| formula | symmetry | system | experiment | method | remark | CBM effective mass [mₑ] |
|---|---|---|---|---|---|---|
| HfS2 | - | sheet | - | DFT (PBE) | - | 0.44 |
| potassium lithium gallium fluoride K₄LiGaF₈ | No. 12 | - | - | DFT (PBE) | - | 0.76 |
| ClScTe | - | isolated sheet, -2% uniaxial strain along the shortest lattice vector | - | DFT-LDA | - | 0.91 |
| titanium tin oxide TiSn₃O₈ | No. 3 | - | - | DFT (PBEsol) | - | 0.32 |
| BaPbHfZrO6 | Pmmm | +2% uniaxial strain along [010], other dimensions held | - | r2SCAN meta-GGA | doubtful | 0.72 |
| ordered Sn₀.₅Si₀.₅C | No. 156 | - | - | DFT (PBE) | - | 0.41 |
| alpha-LiFeO2-type lithium indate | - | - | - | DFT (PBEsol) | - | 0.29 |
| InAlP2 | R3m | +2.4% uniaxial strain along [11-20] | - | r2SCAN meta-GGA | - | 0.38 |
| lead calcium hafnium oxide PbCaHf₂O₆ | No. 123 | P = 6 GPa | - | DFT (PBE) | - | 0.62 |
| ordered Sc₀.₈₇₅In₀.₁₂₅N | No. 166 | shear strain of +2.25% between the [0001] and [11̄00] directions | - | DFT (PBE) | doubtful: the gap is so narrow that the bands may be inverted | 0.33 |
| barium aluminum titanium oxide BaAl₂TiO₆ | No. 123 | - | - | r2SCAN meta-GGA | - | 1.05 |
| B5P3As2 | R3m | +3% biaxial strain in the (0001) plane | - | DFT (PBEsol) | - | 0.36 |
| ordered MoSe₀.₅S₁.₅ | - | isolated sheet, uniaxial strain of +1.6% parallel to the shortest primitive vector, no Poisson relaxation | - | PW91 | - | 0.47 |
| germanium(II) telluride (GeTe) | - | isolated sheet, in-plane strain: +3%, biaxial | - | DFT (PBEsol) | - | 0.10 |
| rubidium sodium beryllium fluoride RbNaBeF₄ | No. 173 | - | - | DFT (PBEsol) | - | 0.60 |
| ordered Hf₀.₂₅Zr₀.₅Ti₀.₂₅O₂ | No. 6 | +1.2% (001) biaxial strain | - | DFT (PBEsol) | doubtful | 3.03 |
| ordered ZnSe₀.₂₅Te₀.₇₅ | No. 160 | - | - | DFT (PBEsol) | - | 0.09 |
| KInTi2O6 | I-42m | at 4 GPa | - | DFT (PBE) | - | 0.47 |
| lanthanum scandium aluminum oxide LaSc₅Al₂O₁₂ | No. 8 | - | - | DFT (PBE) | - | 3.45 |
| ordered MgSe₀.₂₅Te₀.₇₅ | No. 115 | - | - | WC | - | 0.19 |
| TiVO4 | P21/m | -3% biaxial strain in the (100) plane | - | PBE+U | doubtful: the cells may differ in a second way, such as a distortion that only some of them made, so their differences needn't come from the stated change | 1.39 |
| β-NaFeO2-type magnesium silicon nitride | - | shear strain of +6.75% between the [010] and [001] directions | - | DFT-LDA | - | 0.38 |
| Mg2Zn3O5 | Imm2 | -3% uniaxial strain along [100] | - | DFT (PBE) | - | 0.24 |
| magnesium metagermanate (MgGeO₃) | No. 140 | - | - | DFT-LDA | - | 0.30 |
| Sr2ZrPbO6 | Pmm2 | - | - | DFT (PBE) | - | 0.29 |
| cotunnite-type CaH2 | Pnma | - | - | WC | doubtful: the result may have an error that comes from the set-up or the analysis | 0.75 |
| Mg2PBr | R3m | -3% biaxial strain in the (11-20) plane | - | DFT (PBE) | - | 0.18 |
| mercury beryllium sulfide HgBe₂S₃ | No. 186 | - | - | RPBE | - | 0.22 |
| ordered SnS₁.₂₅Se₀.₇₅ | No. 156 | under biaxial strain of +3% in the (0001) plane, other dimensions fixed | - | DFT-LDA | - | 0.34 |
| LiI | P63mc | - | - | GLLB-SC | - | 0.36 |
| 19H-SiC | P3m1 | +4.5% uniaxial strain along [0001], other dimensions held | unstrained SiC (phase not stated): electron mass = 0.6 m_e | GFN1-xTB (tight binding) | - | 0.62 |
| lead zirconium titanium oxide Pb₃ZrTi₂O₉ | No. 6 | +1.2% (001) biaxial strain | - | DFT (PBE) | doubtful | 1.00 |